| formula | symmetry | system | method | remark | result |
|---|---|---|---|---|---|
| tetragonal Ag2NiSn | No. 129 | -4.5% biaxial strain in the (001) plane | PBEsol | - | lattice parameter along the a axis 4.001 Å; c lattice constant 7.967 Å; crystal density 10.23 g/cc; mean distance to the closest neighbouring atom 2.690 Å; minimum first-shell distance around Ag 2.732 Å; longest center-to-vertex distance in the Ag coordination polyhedron 3.520 Å |
| orthorhombic ordered NbAs0.25P0.75 | No. 25 | +1.5% uniaxial strain along [010] | PBEsol | doubtful | density of electronic states g(E) within roughly 0.2 eV on either side of the Fermi level 0.139 states/eV per atom |